Computed values

formula & symmetry & case & method & result \\
\hline
Ba₂PbCeO₆ & I4/m & - & PBEsol, harmonic & lowest non-acoustic phonon frequency at Γ using the PBEsol functional (negative values denote imaginary modes) -57 cm⁻¹; highest Γ-point phonon frequency without LO-TO splitting (PBEsol) 647 cm⁻¹; minimum phonon wavenumber over wave vectors that double the unit cell (DFT-PBEsol, negative when imaginary) -16 cm⁻¹; PBEsol frequency of the most unstable phonon mode (negative, or 0 if no mode is unstable) -57 cm⁻¹; maximum phonon frequency (PBEsol) 653 cm⁻¹ \\
PbTh₂O₄F₂ & P-3m1 & - & PBEsol, harmonic & lowest non-acoustic phonon frequency at Γ using the PBEsol functional (negative values denote imaginary modes) 38 cm⁻¹; highest Γ-point phonon frequency without LO-TO splitting (PBEsol) 566 cm⁻¹; minimum phonon wavenumber over wave vectors that double the unit cell (DFT-PBEsol, negative when imaginary) 16 cm⁻¹; PBEsol frequency of the most unstable phonon mode (negative, or 0 if no mode is unstable) 0 cm⁻¹; maximum phonon frequency (PBEsol) 577 cm⁻¹; ⟨ω_ph⟩ from PBEsol 255 cm⁻¹ \\
BaCa₂Sb₂ & P-3m1 & - & PBEsol, harmonic & lowest non-acoustic phonon frequency at Γ using the PBEsol functional (negative values denote imaginary modes) 72 cm⁻¹; highest Γ-point phonon frequency without LO-TO splitting (PBEsol) 183 cm⁻¹; minimum phonon wavenumber over wave vectors that double the unit cell (DFT-PBEsol, negative when imaginary) 42 cm⁻¹; PBEsol frequency of the most unstable phonon mode (negative, or 0 if no mode is unstable) 0 cm⁻¹; maximum phonon frequency (PBEsol) 208 cm⁻¹; ⟨ω_ph⟩ from PBEsol 114 cm⁻¹ \\
Ca2Ru3Rh3B4 & P6/mmm & - & PBEsol, harmonic & lowest non-acoustic phonon frequency at Γ using the PBEsol functional (negative values denote imaginary modes) -123 cm⁻¹; highest Γ-point phonon frequency without LO-TO splitting (PBEsol) 714 cm⁻¹; minimum phonon wavenumber over wave vectors that double the unit cell (DFT-PBEsol, negative when imaginary) -32 cm⁻¹; PBEsol frequency of the most unstable phonon mode (negative, or 0 if no mode is unstable) -123 cm⁻¹; maximum phonon frequency (PBEsol) 714 cm⁻¹ \\
RbPaSe₃ & R-3m & element: Rb & PBEsol, harmonic & lowest non-acoustic phonon frequency at Γ using the PBEsol functional (negative values denote imaginary modes) 4 cm⁻¹; highest Γ-point phonon frequency without LO-TO splitting (PBEsol) 265 cm⁻¹; minimum phonon wavenumber over wave vectors that double the unit cell (DFT-PBEsol, negative when imaginary) -13 cm⁻¹; PBEsol frequency of the most unstable phonon mode (negative, or 0 if no mode is unstable) -13 cm⁻¹; maximum phonon frequency (PBEsol) 278 cm⁻¹ \\
NiAs-type TiAs & P63/mmc & at: M & PBEsol, harmonic & lowest non-acoustic phonon frequency at Γ using the PBEsol functional (negative values denote imaginary modes) 190 cm⁻¹; highest Γ-point phonon frequency without LO-TO splitting (PBEsol) 285 cm⁻¹; minimum phonon wavenumber over wave vectors that double the unit cell (DFT-PBEsol, negative when imaginary) 79 cm⁻¹; PBEsol frequency of the most unstable phonon mode (negative, or 0 if no mode is unstable) 0 cm⁻¹; maximum phonon frequency (PBEsol) 302 cm⁻¹; ⟨ω_ph⟩ from PBEsol 202 cm⁻¹ \\
KCuSe & P6₃/mmc & element: Cu & PBEsol, harmonic & lowest non-acoustic phonon frequency at Γ using the PBEsol functional (negative values denote imaginary modes) 49 cm⁻¹; highest Γ-point phonon frequency without LO-TO splitting (PBEsol) 201 cm⁻¹; minimum phonon wavenumber over wave vectors that double the unit cell (DFT-PBEsol, negative when imaginary) 33 cm⁻¹; PBEsol frequency of the most unstable phonon mode (negative, or 0 if no mode is unstable) 0 cm⁻¹; maximum phonon frequency (PBEsol) 229 cm⁻¹; ⟨ω_ph⟩ from PBEsol 127 cm⁻¹ \\
CsInSn₂S₆ & P-31m & - & PBEsol, harmonic & lowest non-acoustic phonon frequency at Γ using the PBEsol functional (negative values denote imaginary modes) 34 cm⁻¹; highest Γ-point phonon frequency without LO-TO splitting (PBEsol) 325 cm⁻¹; minimum phonon wavenumber over wave vectors that double the unit cell (DFT-PBEsol, negative when imaginary) 16 cm⁻¹; PBEsol frequency of the most unstable phonon mode (negative, or 0 if no mode is unstable) 0 cm⁻¹; maximum phonon frequency (PBEsol) 340 cm⁻¹; ⟨ω_ph⟩ from PBEsol 182 cm⁻¹ \\
NaFeF₆ & R-3 & - & PBEsol, harmonic & lowest non-acoustic phonon frequency at Γ using the PBEsol functional (negative values denote imaginary modes) 62 cm⁻¹; highest Γ-point phonon frequency without LO-TO splitting (PBEsol) 670 cm⁻¹; minimum phonon wavenumber over wave vectors that double the unit cell (DFT-PBEsol, negative when imaginary) 30 cm⁻¹; PBEsol frequency of the most unstable phonon mode (negative, or 0 if no mode is unstable) 0 cm⁻¹; maximum phonon frequency (PBEsol) 731 cm⁻¹; ⟨ω_ph⟩ from PBEsol 299 cm⁻¹ \\
SrHfO₃ & R-3c & - & PBEsol, harmonic & lowest non-acoustic phonon frequency at Γ using the PBEsol functional (negative values denote imaginary modes) -39 cm⁻¹; highest Γ-point phonon frequency without LO-TO splitting (PBEsol) 811 cm⁻¹; minimum phonon wavenumber over wave vectors that double the unit cell (DFT-PBEsol, negative when imaginary) 57 cm⁻¹; PBEsol frequency of the most unstable phonon mode (negative, or 0 if no mode is unstable) -39 cm⁻¹; maximum phonon frequency (PBEsol) 811 cm⁻¹ \\
Li4NbS2Cl3 & P-6m2 & - & PBEsol, harmonic & lowest non-acoustic phonon frequency at Γ using the PBEsol functional (negative values denote imaginary modes) 30 cm⁻¹; highest Γ-point phonon frequency without LO-TO splitting (PBEsol) 467 cm⁻¹; minimum phonon wavenumber over wave vectors that double the unit cell (DFT-PBEsol, negative when imaginary) 14 cm⁻¹; PBEsol frequency of the most unstable phonon mode (negative, or 0 if no mode is unstable) 0 cm⁻¹; maximum phonon frequency (PBEsol) 467 cm⁻¹; ⟨ω_ph⟩ from PBEsol 241 cm⁻¹ \\
Mg₂H(BH₄)₃ & R32 & - & PBEsol, harmonic & lowest non-acoustic phonon frequency at Γ using the PBEsol functional (negative values denote imaginary modes) -22 cm⁻¹; highest Γ-point phonon frequency without LO-TO splitting (PBEsol) 2402 cm⁻¹; minimum phonon wavenumber over wave vectors that double the unit cell (DFT-PBEsol, negative when imaginary) -25 cm⁻¹; maximum phonon frequency (PBEsol) 2405 cm⁻¹ \\
Rb₂ThI₆ & Fm-3m & - & PBEsol, harmonic & lowest non-acoustic phonon frequency at Γ using the PBEsol functional (negative values denote imaginary modes) -24 cm⁻¹; highest Γ-point phonon frequency without LO-TO splitting (PBEsol) 152 cm⁻¹; minimum phonon wavenumber over wave vectors that double the unit cell (DFT-PBEsol, negative when imaginary) -24 cm⁻¹; PBEsol frequency of the most unstable phonon mode (negative, or 0 if no mode is unstable) -24 cm⁻¹; maximum phonon frequency (PBEsol) 169 cm⁻¹ \\
ZrSiP₂N₆ & C2/c & - & PBEsol, harmonic & lowest non-acoustic phonon frequency at Γ using the PBEsol functional (negative values denote imaginary modes) 140 cm⁻¹; highest Γ-point phonon frequency without LO-TO splitting (PBEsol) 1098 cm⁻¹; minimum phonon wavenumber over wave vectors that double the unit cell (DFT-PBEsol, negative when imaginary) 124 cm⁻¹; PBEsol frequency of the most unstable phonon mode (negative, or 0 if no mode is unstable) 0 cm⁻¹; maximum phonon frequency (PBEsol) 1167 cm⁻¹; ⟨ω_ph⟩ from PBEsol 564 cm⁻¹ \\
MgCN₂ & Pnma & - & PBEsol, harmonic & lowest non-acoustic phonon frequency at Γ using the PBEsol functional (negative values denote imaginary modes) 108 cm⁻¹; highest Γ-point phonon frequency without LO-TO splitting (PBEsol) 2111 cm⁻¹; minimum phonon wavenumber over wave vectors that double the unit cell (DFT-PBEsol, negative when imaginary) 61 cm⁻¹; PBEsol frequency of the most unstable phonon mode (negative, or 0 if no mode is unstable) 0 cm⁻¹; maximum phonon frequency (PBEsol) 2212 cm⁻¹; ⟨ω_ph⟩ from PBEsol 582 cm⁻¹ \\
LuBi(BO₃)₂ & R-3 & - & PBEsol, harmonic & lowest non-acoustic phonon frequency at Γ using the PBEsol functional (negative values denote imaginary modes) 87 cm⁻¹; highest Γ-point phonon frequency without LO-TO splitting (PBEsol) 1229 cm⁻¹; minimum phonon wavenumber over wave vectors that double the unit cell (DFT-PBEsol, negative when imaginary) 3 cm⁻¹; PBEsol frequency of the most unstable phonon mode (negative, or 0 if no mode is unstable) 0 cm⁻¹; maximum phonon frequency (PBEsol) 1327 cm⁻¹; ⟨ω_ph⟩ from PBEsol 469 cm⁻¹ \\